First-principles data

a photodiode's simulation (drift-diffusion from r2SCAN and HSE06, with an input set by hand) gives ZrTaN3 (space group R-3) (wavelength: 355, thickness: 2000, diameter: 80, bias: 5, gap: HSE06, bands: semilocal, electron mobility: 31.5, hole mobility: 14.5) (remark: with an input set by hand) a photodiode f_3dB of 1.36 GHz, a QE at 355 nm of 100 %, a product of 3 dB bandwidth and QE of 1.36 GHz and a saturation photocurrent density of 644.1 A/cm². a photodiode's simulation (drift-diffusion, with HSE06's gap and AMSET on r2SCAN's bands) gives CdZn(CN2)2 (space group I212121) (wavelength: 248, thickness: 2000, diameter: 50, bias: 3, gap: HSE06, bands: semilocal) a photodiode f_3dB of 0.72 GHz, a QE at 248 nm of 99 %, a product of 3 dB bandwidth and QE of 0.72 GHz and a saturation photocurrent density of 74.1 A/cm². a photodiode's simulation (drift-diffusion, with HSE06's gap and AMSET on r2SCAN's bands) predicts that Rb5TaTl2As4 (space group Pnma) (remark: for evenly absorbed light, since the calculation absorbs none) has a photodiode f_3dB of 0.34 GHz and a saturation photocurrent density of 131.8 A/cm². a photodiode's simulation (drift-diffusion, with HSE06's gap and carriers and r2SCAN's spectrum) predicts that Ba3CaMg5Bi6 (space group P31m) (wavelength: 980, thickness: 1000, diameter: 20, bias: 1, gap: HSE06, bands: hse06) has a photodiode f_3dB of 18.81 GHz, a QE at 980 nm of 94 %, a product of 3 dB bandwidth and QE of 17.74 GHz and a saturation photocurrent density of 1602.3 A/cm². a photodiode's simulation (drift-diffusion, with HSE06's gap and AMSET on r2SCAN's bands) predicts that chalcopyrite GaAlN2 (wavelength: 193, thickness: 2000, diameter: 80, bias: 5, gap: HSE06, bands: semilocal) has a photodiode f_3dB of 14.22 GHz, a QE at 193 nm of 100 %, a product of 3 dB bandwidth and QE of 14.22 GHz and a saturation photocurrent density of 1497.6 A/cm². a photodiode's simulation (drift-diffusion, with HSE06's gap and AMSET on r2SCAN's bands) gives Ge2TeSe (space group R3m) (wavelength: 1280, thickness: 2500, diameter: 30, bias: 5, gap: HSE06, bands: semilocal) a photodiode f_3dB of 7.01 GHz, a QE at 1280 nm of 86 %, a product of 3 dB bandwidth and QE of 6.02 GHz and a saturation photocurrent density of 3566.6 A/cm². a photodiode's simulation (drift-diffusion, with HSE06's gap and AMSET on r2SCAN's bands) predicts that IrPSe (space group Pca2_1) (wavelength: 430, thickness: 400, diameter: 20, bias: 0.8, gap: HSE06, bands: semilocal) has a photodiode f_3dB of 24.57 GHz, a QE at 430 nm of 99 %, a product of 3 dB bandwidth and QE of 24.39 GHz and a saturation photocurrent density of 9001.9 A/cm². a photodiode's simulation (drift-diffusion, with HSE06's gap and AMSET on r2SCAN's bands) predicts that BeAl2GeN4 (space group Pmn2_1) (wavelength: 193, thickness: 2000, diameter: 80, bias: 5, gap: HSE06, bands: semilocal) has a photodiode f_3dB of 13.92 GHz, a QE at 193 nm of 100 %, a product of 3 dB bandwidth and QE of 13.92 GHz and a saturation photocurrent density of 1595.3 A/cm². a photodiode's simulation (drift-diffusion, with HSE06's gap and AMSET on r2SCAN's bands) gives LaIn(BO3)2 (space group R-3) (wavelength: 193, thickness: 1200, diameter: 40, bias: 3, gap: HSE06, bands: semilocal) a photodiode f_3dB of 0.54 GHz, a QE at 193 nm of 6 %, a product of 3 dB bandwidth and QE of 0.03 GHz and a saturation photocurrent density of 355.5 A/cm². a photodiode's simulation (drift-diffusion, with HSE06's gap and AMSET on r2SCAN's bands) predicts that SrAl4C2N2 (space group P4_2/m) (wavelength: 405, thickness: 400, diameter: 20, bias: 0.8, gap: HSE06, bands: semilocal) has a photodiode f_3dB of 16.90 GHz, a QE at 405 nm of 33 %, a product of 3 dB bandwidth and QE of 5.53 GHz and a saturation photocurrent density of 5254.2 A/cm². a photodiode's simulation (drift-diffusion, with HSE06's gap and carriers and r2SCAN+rVV10's spectrum) gives Ga2GeSe (space group I-42d) (wavelength: 940, thickness: 800, diameter: 10, bias: 2.8, gap: HSE06, bands: hse06) a photodiode f_3dB of 31.61 GHz, a QE at 940 nm of 70 %, a product of 3 dB bandwidth and QE of 22.16 GHz and a saturation photocurrent density of 14314.1 A/cm². a photodiode's simulation (drift-diffusion, with HSE06's gap and AMSET on r2SCAN's bands) predicts that cubic thulia (wavelength: 213, thickness: 1200, diameter: 40, bias: 3, gap: HSE06, bands: semilocal) has a photodiode f_3dB of 11.91 GHz, a QE at 213 nm of 98 %, a product of 3 dB bandwidth and QE of 11.65 GHz and a saturation photocurrent density of 2984.2 A/cm². a photodiode's simulation (drift-diffusion, with HSE06's gap and AMSET on r2SCAN's bands) gives trigonal zirconium tungstate (wavelength: 213, thickness: 1000, diameter: 30, bias: 2, gap: HSE06, bands: semilocal) a photodiode f_3dB of 6.70 GHz, a QE at 213 nm of 100 %, a product of 3 dB bandwidth and QE of 6.70 GHz and a saturation photocurrent density of 834.4 A/cm². a photodiode's simulation (drift-diffusion, with HSE06's gap and AMSET on r2SCAN's bands) predicts that CaP2N4 (space group P2_1) (wavelength: 193, thickness: 2000, diameter: 80, bias: 5, gap: HSE06, bands: semilocal) has a photodiode f_3dB of 0.98 GHz, a QE at 193 nm of 100 %, a product of 3 dB bandwidth and QE of 0.98 GHz and a saturation photocurrent density of 103.0 A/cm². a photodiode's simulation (drift-diffusion, with HSE06's gap and carriers and r2SCAN+rVV10's spectrum) predicts that AlGe8Sb (space group Imm2) has a photodiode f_3dB of 94.47 GHz, a product of 3 dB bandwidth and QE of 89.08 GHz, a saturation photocurrent density of 38585.0 A/cm² and a QE at 940 nm of 94 %. a photodiode's simulation (drift-diffusion, with HSE06's gap and carriers and r2SCAN+rVV10's spectrum) gives As2TeSe2 (space group C2/m) a photodiode f_3dB of 6.65 GHz, a product of 3 dB bandwidth and QE of 5.98 GHz, a saturation photocurrent density of 2658.1 A/cm² and a QE at 980 nm of 90 %. a photodiode's simulation (drift-diffusion, with HSE06's gap and carriers and r2SCAN's spectrum) gives HgZn2Te3 (space group Imm2) (wavelength: 670, thickness: 2500, diameter: 30, bias: 5, gap: HSE06, bands: hse06) a photodiode f_3dB of 14.77 GHz, a QE at 670 nm of 100 %, a product of 3 dB bandwidth and QE of 14.77 GHz and a saturation photocurrent density of 1312.0 A/cm². a photodiode's simulation (drift-diffusion from r2SCAN and HSE06, with an input set by hand) predicts that zinc-blende CdSe (space group F-43m) (wavelength: 630, thickness: 500, diameter: 5, bias: 0, gap: HSE06, bands: semilocal, shift: 0.39) (remark: with an input set by hand) has a photodiode f_3dB of 16.93 GHz, a QE at 630 nm of 79 %, a product of 3 dB bandwidth and QE of 13.42 GHz and a saturation photocurrent density of 4347.6 A/cm². a photodiode's simulation (drift-diffusion, with HSE06's gap and AMSET on r2SCAN's bands) gives Zn4Ga5Al3O16 (space group R3m) a photodiode f_3dB of 26.19 GHz, a product of 3 dB bandwidth and QE of 26.19 GHz, a saturation photocurrent density of 3495.7 A/cm² and a QE at 213 nm of 100 %. a photodiode's simulation (drift-diffusion, with HSE06's gap and carriers and r2SCAN+rVV10's spectrum) predicts that RbCuSe (space group P6_3/mmc) (wavelength: 980, thickness: 1500, diameter: 20, bias: 2, gap: HSE06, bands: hse06) (remark: for evenly absorbed light, since the calculation absorbs none) has a photodiode f_3dB of 3.34 GHz and a saturation photocurrent density of 418.8 A/cm². a photodiode's simulation (drift-diffusion, with HSE06's gap and AMSET on r2SCAN's bands) gives diarsenic pentoxide (As2O5) (space group C2/c) (wavelength: 213, thickness: 1000, diameter: 30, bias: 2, gap: HSE06, bands: semilocal) a photodiode f_3dB of 14.42 GHz, a QE at 213 nm of 100 %, a product of 3 dB bandwidth and QE of 14.42 GHz and a saturation photocurrent density of 1538.0 A/cm². a photodiode's simulation (drift-diffusion, with HSE06's gap and AMSET on r2SCAN's bands) gives spinel magnesium indium oxide (space group Fd-3m) (wavelength: 266, thickness: 1200, diameter: 40, bias: 3, gap: HSE06, bands: semilocal) a photodiode f_3dB of 21.45 GHz, a QE at 266 nm of 100 %, a product of 3 dB bandwidth and QE of 21.45 GHz and a saturation photocurrent density of 2222.4 A/cm². a photodiode's simulation (drift-diffusion, with HSE06's gap and AMSET on r2SCAN's bands) gives SrBiO3 (space group P2_1/c) (remark: for evenly absorbed light, since the calculation absorbs none) a photodiode f_3dB of 4.83 GHz and a saturation photocurrent density of 2155.5 A/cm². a photodiode's simulation (drift-diffusion, with HSE06's gap and AMSET on r2SCAN's bands) predicts that PbGa2O5 (space group P2_1/c) (wavelength: 355, thickness: 2000, diameter: 80, bias: 5, gap: HSE06, bands: semilocal) has a photodiode f_3dB of 7.05 GHz, a QE at 355 nm of 100 %, a product of 3 dB bandwidth and QE of 7.05 GHz and a saturation photocurrent density of 648.3 A/cm².